Calculated properties

SrCa₂Br₆ (P6̄2m, No. 189) | PET-MAD-S 1.6 (machine-learned potential) | cell volume per atom: 28 Å³ per atom
Ni₂LaSbAs (Cmcm, No. 63) | PET-OMat-S (machine-learned potential) | cell volume per atom: 19 Å³ per atom
BiInO₂ (P6₃/mmc, No. 194), -2.4% biaxial strain in the (11-20) plane | HSE06 | cell volume per atom: 16 Å³ per atom
HgCd₃S₂Se₂ (R3m, No. 160) | SevenNet-0 (machine-learned potential) | cell volume per atom: 28 Å³ per atom
Sr2Cu2MgO2S2 (I4/mmm) | r²SCAN | cell volume per atom: 16 Å³ per atom
Pd₄Mn₄Ge (I4/mmm, No. 139) | r2SCAN+rVV10 (remark: not the ground state) | cell volume per atom: 15 Å³ per atom
GaZn₂PN₄ (I4̄, No. 82), +1% biaxial strain in the (001) plane | PET-MAD-S 1.6 (machine-learned potential) | cell volume per atom: 11 Å³ per atom
ordered AlAs₀.₈Sb₀.₂ (I4̄m2, No. 119), +1% uniaxial strain along [001] | MS1 | cell volume per atom: 25 Å³ per atom
Ag2HgSnS2Te2 (Fmm2) | HSE12+SOC | cell volume per atom: 29 Å³ per atom
PbBaSr₂S₄ (P2/m, No. 10) | r²SCAN | cell volume per atom: 29 Å³ per atom
Sn₂Zn₂CaSr (P3m1, No. 156) | HSE12s (remark: doubtful: it relaxed to a cell whose proportions differ from the given one's by over 8%) | cell volume per atom: 27 Å³ per atom
ZnTiO3 (P-1), +1% biaxial strain in the (001) plane | SevenNet-0 (machine-learned potential) | cell volume per atom: 15 Å³ per atom